Formula	Symmetry	Case	Theory	Remark	Result
potassium hexafluorotitanate (K2TiF6)	Fm-3m, no. 225	-	PBEsol	-	calculated band-gap energy 5.06 eV
In2Nb5V	I4/mmm, no. 139	-	PET-OMAD-S (machine-learned potential)	-	min. optical phonon freq. at Γ (imag. as negative) 70.88 cm⁻¹
CoGe4Ni	R-3m, no. 166	at 7.5 GPa	PBEsol	-	min. optical phonon freq. at Γ (imag. as negative) 79.41 cm⁻¹
Hg4MgS4Se	R3m, no. 160	-	MACE-MPA-0 (machine-learned potential)	-	formation enthalpy -0.37 eV atom⁻¹
Cu2HfP2	P-3m1, no. 164	-	PET-OMAD-S (machine-learned potential)	-	formation enthalpy -0.67 eV atom⁻¹
AsCdIn2P3Si	Cm, no. 8	-	r2SCAN+rVV10	-	direction-averaged hole mass m_h (harmonic mean) 0.271 m0; mixing enthalpy with respect to I-42m CdIn2SiAs4 and I-42m CdIn2SiP4 2.812 meV/atom
MgHfAu2	Fm-3m	-	optB88-vdW	-	electronic density of states near the Fermi level (within about 0.2 eV) 0.496 states/eV per atom; mean magnitude of the group velocity on the Fermi surface 6.510 10⁵ m/s
BaHfP2	C2/m, no. 12	-	r2SCAN	-	calculated band-gap energy 0.00 eV
C2HfTa2	Immm, no. 71	-	r2SCAN	-	electronic density of states near the Fermi level (within about 0.4 eV) 0.293 states/eV per atom; maximum phonon frequency at Γ (simulation cell) 713.6 cm⁻¹
AuInTe4	C2/m, no. 12	-	HSE06	-	cell volume per atom 30.9 A^3/atom
Be2Cd3STe4	R3m	-	rMS-RPBEl	-	average electron effective mass 0.16 m0
CuNO3	R-3c	-	PBEsol	without LO-TO splitting	top zone-centre optical mode 1256 cm⁻¹
IrPSb	P2_1/c, no. 14	-3% biaxial strain parallel to (001)	SevenNet-0 (machine-learned potential)	-	ΔE vs. the undeformed cell 15.81 meV/atom; ⟨σ_∥⟩ (tension positive) -4.412 GPa
Cu3Ni	P4/mmm, no. 123	-	r2SCAN	-	formation enthalpy 0.03 eV atom⁻¹
Al3Ru2	I4/mmm, no. 139	-4.5% biaxial strain parallel to (110)	PET-MAD-S 1.6 (machine-learned potential)	-	cell volume per atom 12.7 A^3/atom
Hf3PtSe8	P-3m1	-0.8% biaxial strain in the (0001) plane	LDA	-	calculated band-gap energy 0.16 eV